crystal & symmetry & system & method & remark & result \\
\hline
orthorhombic ordered TaAs$_{0.5}$P$_{0.5}$ & Imm2 & -3% (001) biaxial strain, out-of-plane dimension fixed & PBE & - & DOS near E$_{F}$ (about ±0.2 eV) 0.131 states/eV per atom; ΔE vs. the undeformed cell 48.78 meV per atom; mean biaxial stress (tension positive) -16.55 GPa \\
TaHfN2 & Imm2 & - & PBE & - & DOS near E$_{F}$ (about ±0.2 eV) 0.574 states/eV per atom; average Fermi velocity 3.030 10⁵ m/s \\
rhombohedral ordered Zr$_{0.5}$Ti$_{0.5}$Ge & R-3m & -0.8% strain applied along the [0001] axis & revTPSS & - & DOS near E$_{F}$ (about ±0.2 eV) 0.254 states/eV per atom \\
tetragonal ThGe$_{2}$ & I4$_{1}$/amd & -2.25% equibiaxial strain in (001) & PBEsol & - & DOS near E$_{F}$ (about ±0.2 eV) 0.469 states/eV per atom; ΔE vs. the undeformed cell 9.681 meV per atom; mean biaxial stress (tension positive) -3.366 GPa \\
Ca2CdZnSe4 & P4/mmm & - & PBE & doubtful & DOS near E$_{F}$ (about ±0.2 eV) 0.123 states/eV per atom \\
rock-salt LaS & - & - & r2SCAN+D3(BJ) & - & DOS near E$_{F}$ (about ±0.2 eV) 0.534 states/eV per atom; average Fermi velocity 7.472 10⁵ m/s \\
TaMoS$_{4}$ & - & 2D sheet, -0.8% in-plane biaxial strain & WC & - & DOS near E$_{F}$ (about ±0.2 eV) 0.452 states/eV per atom \\
hexagonal TaVN$_{2}$ & P-6m2 & +1% equibiaxial strain in (0001) & r2SCAN+SOC & - & DOS near E$_{F}$ (about ±0.2 eV) 0.063 states/eV per atom \\
tetragonal La$_{2}$RuAlO$_{6}$ & P4/mmm & at 3 GPa & PBE & - & DOS near E$_{F}$ (about ±0.2 eV) 0.326 states/eV per atom; spin polarization near E$_{F}$ -12.47 % \\
monoclinic PtNiGeSi & Pm & -2.4% equibiaxial strain in (001) & SCAN & - & DOS near E$_{F}$ (about ±0.2 eV) 0.363 states/eV per atom \\
PtNiAl3 & P3m1 & at 8 GPa & WC & - & DOS near E$_{F}$ (about ±0.2 eV) 0.202 states/eV per atom \\
monoclinic ordered PtGe$_{0.5}$Si$_{0.5}$ & P2$_{1}$/m & - & PBEsol & - & DOS near E$_{F}$ (about ±0.2 eV) 0.244 states/eV per atom \\
orthorhombic AuMn$_{2}$CoO$_{4}$ & Pmmm & - & LDA (VWN) & - & DOS near E$_{F}$ (about ±0.2 eV) 0.413 states/eV per atom; spin polarization near E$_{F}$ 26.16 %; max. atomic spin moment m$_{s}$ 3.958 μ_B \\
monoclinic HfTiGeSi$_{3}$ & C2 & +2.4% equibiaxial strain in (001) & PBE & - & DOS near E$_{F}$ (about ±0.2 eV) 0.351 states/eV per atom; ΔE vs. the undeformed cell 14.71 meV per atom; mean biaxial stress (tension positive) 5.903 GPa \\
Mg2Pb & Fm-3m & at 2 GPa & MS2 & - & DOS near E$_{F}$ (about ±0.2 eV) 0.086 states/eV per atom \\
CSi5 & Imm2 & at 2 GPa & r2SCAN & - & DOS near E$_{F}$ (about ±0.2 eV) 0.057 states/eV per atom \\
hexagonal ordered Ta$_{0.5}$Nb$_{0.5}$N & P-6m2 & +3% (11-20) biaxial strain, out-of-plane dimension fixed & PBE & - & DOS near E$_{F}$ (about ±0.2 eV) 0.201 states/eV per atom; average Fermi velocity 3.759 10⁵ m/s; ΔE vs. the undeformed cell 43.44 meV per atom; mean biaxial stress (tension positive) 20.19 GPa \\
rhombohedral ZnMnSeTe & R-3m & - & LDA & - & DOS near E$_{F}$ (about ±0.2 eV) 0.513 states/eV per atom; spin polarization near E$_{F}$ -5.93 %; max. atomic spin moment m$_{s}$ 3.768 μ_B \\
hexagonal Ru$_{2}$CoNi & P-6m2 & - & PBEsol & doubtful & DOS near E$_{F}$ (about ±0.2 eV) 1.103 states/eV per atom; spin polarization near E$_{F}$ 7.31 % \\
C54 TiSi2 & Fddd & - & r2SCAN & - & DOS near E$_{F}$ (about ±0.2 eV) 0.339 states/eV per atom \\
Pb2BiTaO6 & P4/mmm & - & PBE & - & DOS near E$_{F}$ (about ±0.2 eV) 0.141 states/eV per atom \\
fcc CrH$_{2}$ & - & - & PBEsol & not the ground state; doubtful & DOS near E$_{F}$ (about ±0.2 eV) 0.609 states/eV per atom \\
tetragonal TaVS$_{5}$ & I4mm & at 1.5 GPa & rev-vdW-DF2 & - & DOS near E$_{F}$ (about ±0.2 eV) 0.565 states/eV per atom \\
tetragonal CaPd$_{2}$P$_{2}$ & I4/mmm & - & rVV10 & - & DOS near E$_{F}$ (about ±0.2 eV) 0.387 states/eV per atom \\